Computed values

| crystal | space group | functional | maximum local spin moment [μB] |
|---|---|---|---|
| CaFeOS | Cmc21 | vdW-DF-cx | 2.970 |